DFT results

| compound | space group | system | functional | remark | result |
|---|---|---|---|---|---|
| HfO2 | Pca21 | Mg on Hf's site next to a vacancy of O, charge +1, spin 1/2, on the O site with 3 Hf at a mean 2.10 Å, about C1 symmetry, nucleus: Mg with 6 O at 2.05 to 2.27 Å, part of the defect, 2.24 Å from the atom with the most spin | PBEsol on HSE06 geometries | this charge is never the stable one; the electron may be partly the host's own; the isotropic part lacks core polarization | A_iso(²⁵Mg) 1.58 MHz; ²⁵Mg axial hyperfine parameter b (A∥ = a + 2b) -0.20 MHz |
| amorphous HfO₂ on an amorphous In₂O₃ substrate | - | In atom (bonded to 5 O at 2.08 to 2.15 Å; 3.3 Å from the defect's centre; 1.4 Å into the amorphous In2O3 from the interface) at an O vacancy with 2 La in place of 2 Hf beside it (charge +2; 1.5 Å into the amorphous HfO2 from the interface) in a stack | HSE06 | one small model of the interface; includes a wider rearrangement of the stack | ground-state intrinsic atomic orbital (IAO) charge on the indium atom 1.19 e |
| the reaction Ni(CH2CHCH2)(Cp)* + H* → Ni(CH2CHCH2)* + CpH* on Ni-terminated δ-Ni2Si(100) (axes b < a < c) precovered with 7.6 H per nm² | - | 1.05 nm² cell | harmonic transition-state theory on rev-vdW-DF2 | this method missed its lab check on clean surfaces' barriers; the layer rearranges into a higher form than its reference, and a lower one may exist; an adsorbate's ring lies on the surface, and has nearly left its metal; the barrier may be too low, as DFT didn't follow the whole path; DFT didn't follow the whole path; may be too fast, as any rise to the separated fragments isn't counted | log10 of the forward rate constant in site⁻¹ s⁻¹ at 200 °C and unit coverages 7.8; log10 of the forward rate constant in site⁻¹ s⁻¹ at 300 °C and unit coverages 8.6; log10 of the forward rate constant in site⁻¹ s⁻¹ at 400 °C and unit coverages 9.3 |
| atomic B adlayer on Ir(100) | - | 1.19 nm² cell | optB88-vdW//rev-vdW-DF2 | the surface itself rearranges; may be far too high, as forms that rebuild the surface were set aside | E_form per adsorbate (mean, 19.3 nm⁻², reference states BH₃(g), H₂(g)) -1.52 eV |
| low-density a-InGaZnO₄ (ρ = 5.53 g/cm³) | - | O atom (neighbours Zn at 1.94 Å (which has 4 O), Zn at 2.13 Å (4 O), In at 2.14 Å (6 O), In at 2.22 Å (3 O); 2.91 Å from the defect) at an O vacancy with one H 2.6 Å away (charge -1; as H on metal; the missing O was bonded to 2 In and 1 Zn; the metals nearest to the vacant site are In at 1.5 Å, In at 1.9 Å, Zn at 3.3 Å, Zn at 3.4 Å and Zn at 3.5 Å) | LAK ΔSCF on r2SCAN geometries | not checked against measurements; a learned potential made the glass; the structure isn't a minimum in HSE06; metals trap two of the electrons, and in HSE06 such forms are almost never as stable as charge +1; without the cell's charged background, about 0.2 eV higher per unit of positive charge | O 1s core-level binding energy shift relative to the O average in the defect-free film -0.06 eV |
| bixbyite In₂O₃ | - | molybdenum at the indium position, charge +2, spin 1/2, on the In site with 6 O at a mean 2.19 Å, about C2 symmetry, nucleus: In with 6 O at 2.10 to 2.30 Å, 3.87 Å from the atom with the most spin, mean of 2 alike | r2SCAN on HSE06 geometries | - | e²Qq/h of ¹¹⁵In -156 MHz; net spin within the atom's Voronoi cell 0.002 electrons |
| reaction Al(EtCp)I* → AlI* + (EtCp)* on Al-terminated Ni2Al3(10-11) | - | - | harmonic transition-state theory on RPBE//rev-vdW-DF2 | no saddle, as the path falls straight to the products | log10 of the rate constant of the forward reaction in s⁻¹ at 200 °C 11.4; log10 of the rate constant of the forward reaction in s⁻¹ at 300 °C 11.6; log10 of the rate constant of the forward reaction in s⁻¹ at 400 °C 11.8; lg(k_rev/s⁻¹) at 300 °C, site-normalised, unit coverages 5.0 |
| step from cyclo[C(O)CCH₂CHCHCCHCH]* and O* (initial state) to cyclo[C(O)CCHCHCHCCHCH]* and OH* (final state) on the Rh(100) facet | - | - | r2SCAN+rVV10//rev-vdW-DF2 | not checked against measurements | ΔEr (each adsorbed species calculated separately) -0.08 eV |
| hydrogen-terminated Ge(001)-2×1 surface | - | reaction Ge2H6(g) + H* → GeH3* + GeH4(g) (exchange with a surface group; the molecule's Ge atom gives one of its own H atoms to the leaving group, and takes the surface's) at a surface Sn atom next to Ge, 2.56 nm² cell | r2SCAN+rVV10 | not checked against measurements; the path's product lies well above the lowest | energy change on going from the separated reactants to the separated products 0.70 eV; pre-desorption reaction energy, from separated reactants to adsorbed products 0.53 eV; product desorption energy 0.17 eV |
| monoclinic ZrO₂ | P2₁/c | arsenic at the oxygen position, on the O site with 4 Zr neighbours at a mean 2.21 Å, net spin 0 μB at charge +3 and 1 μB at charge +2, in a metastable form at charge +2 | HSE06 + one-dimensional multiphonon theory | it has rearranged away from the named sites; one charge is never the lowest (negative U); from an extrapolated curve; near or past the s-wave limit, so it only shows fast capture; such values missed their lab check badly, and real capture can be far faster | electron trapping cross-section at 300 K, direct multiphonon mechanism, trap charge +3 before capture 8.2e-13 cm²; electron trapping cross-section at 150 K, direct multiphonon mechanism, trap charge +3 before capture 1.7e-12 cm²; electron trapping cross-section at 450 K, direct multiphonon mechanism, trap charge +3 before capture 5.2e-13 cm²; direct multiphonon electron capture coefficient at 300 K for the defect in charge state +3 5.5e-06 cm³/s; apparent activation energy for thermally activated electron capture, from σn(T) near 300 K, capture at charge +3 -0.03 eV |
| Ru | P63/mmc | ordered alloy with Be on 1 of 16 Ru sites, neutral Ru15Be cell of symmetry P-6m2, in tension along [0001], other stresses relaxed | r²SCAN | run without spin, though a magnetic state lies lower at the highest stress | d(Ru–Ru) (most elongated Ru–Ru bond, tensile strain ε = 12.5%) 3.003 Å; d(Ru–Ru) (most elongated Ru–Ru bond, tensile strain ε = 15%) 3.095 Å; d(Ru–Ru) (most elongated Ru–Ru bond, tensile strain ε = 17.5%) 3.187 Å |
| the reaction TiCl4(g) + 2 SiH3CH3(g) → TiSi2(s) + 2 CH4(g) + 4 HCl(g) | - | - | RPBE//rev-vdW-DF2 | this method missed its lab check, putting depositions too far uphill | ΔE_elec of reaction 2.45 eV; ΔG_rxn (200 °C, each gas at 1 bar) 0.93 eV; ΔG_rxn (300 °C, each gas at 1 bar) 0.60 eV; ΔG_rxn (400 °C, each gas at 1 bar) 0.28 eV |